Q: What does r2SCAN give for LN-type ZnSnO3?
A: The volume per atom is 11.3 A^3/atom.

Task: estimate the r2SCAN result for PtAgBi2 (01-11) (space group No. 164).
Answer: electron work function 4.25 eV

Task: estimate the r2SCAN result for the (10-10) surface of Sc5Sn3 (space group P63/mcm).
Answer: surface formation energy 1.35 J/m^2

Task: estimate the r2SCAN+rVV10 result for La2SbI2 (0001) (space group No. 164).
Answer: surface formation energy 0.10 J/m^2

Q: What does r2SCAN give for Ca2Ag12Al5 (space group No. 166)?
A: The density ρ is 7.06 g cm⁻³, the energy above the lowest-energy combination of other phases is 26 meV per atom, the cohesive energy of the solid is 3.15 eV atom⁻¹ and the DOS at the Fermi level is 0.26 per eV per atom.

Q: What does r2SCAN give for interstitial H in CaAl2P2 (space group P63/mmc)?
A: The excess volume of the cell with one added H atom over the pristine cell is 6.1 Å3 and the difference in total cell magnetic moment (with minus without one interstitial H atom) is 0.00 Bohr magnetons.

Task: estimate the r2SCAN result for LaIrSi (space group P213).
Answer: modulus of elasticity in shear 24 GPa and modulus of elasticity 67 GPa

Q: What does r2SCAN+rVV10 give for ordered Mg0.25Hg0.75Se (100) (space group No. 215)?
A: The surface formation energy is 0.27 J/m^2.

Q: What does the study of a defect (r2SCAN, against HSE06's band edges) give for a copper interstitial defect in zincblende InP?
A: The defect formation energy at mid-gap under the most favorable growth conditions is 0.96 eV and the energy to form the interstitial from its elemental reservoir at a mid-gap Fermi level is 0.96 eV.

Q: What does RPBE give for Pr2FeRuSi2 (001) (space group No. 115)?
A: The ΔE_H (RPBE) is -0.143 eV, the RPBE adsorption energy of CO is -1.09 eV and the ΔE(*H) − ΔE(*CO) (GGA-RPBE) is 0.95 eV.

Q: What does r2SCAN give for the (110) surface of BaSrZnWO6 (space group F-43m)?
A: The surface formation energy is 0.97 J/m^2.

Task: estimate the r2SCAN result for LuAuAl (space group No. 189).
Answer: density ρ 11.13 g cm⁻³, energy above the lowest-energy combination of other phases -81 meV per atom, cohesive energy of the solid 4.61 eV atom⁻¹ and DOS at the Fermi level 0.49 per eV per atom